Computed values

BaAc₂GeSe₂ [Pmma] / r²SCAN+rVV10 / theoretical density 6.69 g/cm³ / energy relative to the most stable decomposition products 24 meV per atom / E_coh 5.09 eV per atom / total DOS at the Fermi energy 0.10 per eV per atom
Ba₆N [Pnma] / r²SCAN+D3 / theoretical density 3.85 g/cm³ / energy relative to the most stable decomposition products 15 meV per atom / total DOS at the Fermi energy 0.56 per eV per atom
TaNF₂ [Pnma] / r²SCAN+rVV10 / theoretical density 7.55 g/cm³ / energy relative to the most stable decomposition products 88 meV per atom / E_coh 6.26 eV per atom
Y₂Cu₂O₅ [Pnma] / r²SCAN+U / theoretical density 5.16 g/cm³ / energy relative to the most stable decomposition products 49 meV per atom